First-principles data

DFT-HSE06 gives neutral antisite Mo on the Pd sublattice (Mo_Pd) (5-fold site) in orthorhombic Pd2MoGe3 (space group Pmc21, no. 26) (24-site supercell) an electronic DOS in a window of about ±0.4 eV centered on the Fermi energy of 0.307 states/eV per atom.

r2SCAN+rVV10 gives a (010) slab of orthorhombic Bi2BaO6 (space group Fddd, no. 70) (4.0 Å thick film) an EA of 5.10 eV.

DFT (LDA) gives BaPbHfZrO6 (space group F-43m) (remark: doubtful: it includes the strain energy of another functional's geometry) a formation energy referenced to the Fm-3m phases of BaPbHf2O6 and BaPbZr2O6 of -0.123 meV atom⁻¹.

DFT-r2SCAN gives neutral antisite Ge on the Si sublattice (Ge_Si) (site 6 of 6) in rhombohedral GeSi5 (space group R3, no. 146) (48-atom supercell, Si-rich conditions) (remark: doubtful: it includes the strain energy of another functional's geometry) an E_f of -0.09 eV.

DFT-HSE06 gives rhombohedral CuSr2O2Cl (space group R-3m, no. 166) a calculated largest eigenvalue gap in the neighborhood of the Fermi level of 4.235 eV and a calculated HOMO-LUMO gap of 4.235 eV.

DFT-PBEsol predicts that a neutral Ga vacancy in Rh7Ga (space group Fm-3m) (32-atom cell, Ga-rich) has an E_f of 3.37 eV.

HISS gives SrPdAs (space group P63/mmc) an electronic DOS in a window of about ±0.2 eV centered on the Fermi energy of 0.261 states/eV per atom.

PET-OMat-S (machine-learned potential) gives tetragonal RhIr2Cr (space group I4/mmm, no. 139) a bulk modulus of 277 GPa.

optB86b-vdW predicts that neutral antisite Ge on the Ir sublattice (Ge_Ir) in cubic IrMnTiGe (space group F-43m, no. 216) (32-atom supercell, elemental reference states) (remark: doubtful: it includes the strain energy of another functional's geometry) has an E_f of 3.17 eV.

DFT-PBEsol predicts that Nb substituting for Hf in Y2HfO5 (space group C2/c) (1 in 4) has a total spin moment per cell of 1 μ_B and a largest atomic spin magnetic moment of 0.457 μ_B.

DFT-r2SCAN gives a neutral O vacancy defect (v_O) (next to 3 Cd and 1 In) in tetragonal InCd6CuO8 (space group P-42m, no. 111) (32-site supercell) an electronic DOS in a window of about ±0.4 eV centered on the Fermi energy of 0.195 states/eV per atom, a spin polarization around the Fermi energy of -50.90 %, a total spin moment per cell of 1.094 μ_B and a largest atomic spin magnetic moment of 0.453 μ_B.

MACE-MPA-0 (machine-learned potential) predicts that monoclinic SnHfZn2O6 (space group P21/c, no. 14) has an atomic volume of 11.5 A^3/atom.

DFT-PBEsol gives rhombohedral CoRuTa2Si2 (space group R-3m, no. 166) a single-crystal elastic constant C33 of 281.4 GPa, a single-crystal elastic constant C44 of 99.45 GPa and a Poisson's ratio ν_H in the Hill approximation of 0.405.

MS0 gives the (010) surface of W4B3 (space group C2/m) (7.7 Å film) a calculated band gap of 0.00 eV.

GAM gives a (10-10) slab of hexagonal FeZrSb (space group P63mc, no. 186) (11.2 Å thick film) (remark: doubtful: it includes the strain energy of another functional's geometry) a surface energy γ of 1.23 J m-2.

DFT-HSE06 predicts that a Ga atom occupying an In lattice site (Ga_In) in cubic InLa7 (space group Fm-3m, no. 225) (on 1 of 4 sublattice sites) has a substitution energy E_sub of 0.37 eV.